Computed values

Calculations on Sr₆CdZr(BO₃)₆ (R3̄) with r²SCAN yield a Sr root mean square displacement (1D RMSD) at 298 K of 0.092 Å, a Cd root mean square displacement (1D RMSD) at 298 K of 0.085 Å, a Zr root mean square displacement (1D RMSD) at 298 K of 0.069 Å, a B root mean square displacement (1D RMSD) at 298 K of 0.082 Å and an O root mean square displacement (1D RMSD) at 298 K of 0.099 Å.
Calculations on tokyoite (Ba₂MnV₂O₈(OH)) (at 300 K) with r2SCAN+U yield an ω at 50% κph accumulation of 52 cm-1 and an ω at 90% κph accumulation of 314 cm-1.